First-principles data

## orthorhombic YAlO3(001)/cubic LaAlO3(110) interface
r²SCAN+rVV10 with HSE06 band edges results
valence offset (film less substrate): -0.0622 eV
conduction offset (film less substrate): 2.42 eV

## intermetallic Hf5Zr4 [No. 193]
r2SCAN meta-GGA results
density: 10.31 g/cm³
energy above competing phases: 33 meV/atom
cohesive energy: 6.05 eV/atom
states at Fermi level: 0.72 per eV per atom

## Fm-3m RbF(100) on P4/nmm CaHI(001)
r²SCAN+rVV10 with HSE06 band edges results
valence offset (film less substrate): -1.22 eV
conduction offset (film less substrate): 2.60 eV

## P63/mmc MoSe2(0001) on P-3m1 Ag2BaS2(0001)
r²SCAN+rVV10 results
work of separation: 0.504 J/m²
shortest distance across: 2.86 Å
interface dipole: -0.321 eV

## palladium tin oxide PdSn4O10 [No. 31]
r2SCAN meta-GGA results
density: 6.98 g/cm³
cohesive energy: 4.61 eV/atom

## cubic Pt(111) on rhombohedral NaBiO3(0001)
r²SCAN+rVV10 results
remark: this method failed a lab check: work of separation
work of separation: 1.29 J/m²

## cubic Ta(100) on cubic BaTe(100)
r²SCAN+rVV10 results
remark: this method failed a lab check: work of separation
work of separation: 0.997 J/m²

## cubic KBr(100)/orthorhombic SrGd2O4(001) interface
r²SCAN+rVV10 with HSE06 band edges results
remark: 4f levels left out
valence offset (film less substrate): -0.805 eV
conduction offset (film less substrate): -0.377 eV

## Gd3ZrO [Pm-3m]
r2SCAN meta-GGA results
volume: 24 Å³/atom

## hexagonal Ru(0001) on rhombohedral SrSn2As2(0001)
r²SCAN+rVV10 results
work of separation: 1.98 J/m²
shortest distance across: 2.56 Å
contact potential: 1.26 eV

## zinc sulfide (ZnS) [No. 136]
r2SCAN meta-GGA results
density: 3.93 g/cm³
energy above competing phases: 51 meV/atom
cohesive energy: 3.14 eV/atom
experiment: ZnS (phase not stated): cohesive energy 615.51 kJ/mol (atomisation enthalpy at 298 K); ZnS (wurtzite 2H, P63mc): density 4.09 g/cm³ (X-ray density)

## Y3Ga8 [Immm]
r2SCAN meta-GGA results
formation energy: -0.6 eV/atom

## hexagonal BeO(10-10)/orthorhombic BaCO3(100) interface, coincidence cell 2
r²SCAN+rVV10 with HSE06 band edges results
valence offset (film less substrate): -0.994 eV
conduction offset (film less substrate): 2.34 eV

## 1L-WSSe (Se side down) contacted by NiSi2(110)
r²SCAN+rVV10 with HSE06 band edges results
remark: this method failed a lab check: a barrier's change between two contacts, against spectra
electron barrier: 1.47 eV
hole barrier: 0.461 eV

## cubic HfO2(111)/cubic ZrO2(111) interface
r²SCAN+rVV10 with HSE06 band edges results
valence offset (film less substrate): 0.283 eV
conduction offset (film less substrate): 0.720 eV

## PtTeS/PtTeSe bilayer
HSE06 with r²SCAN's spin-orbit shift results
theoretical lower sheet's gap: 1.13 eV
theoretical upper sheet's gap: 1.23 eV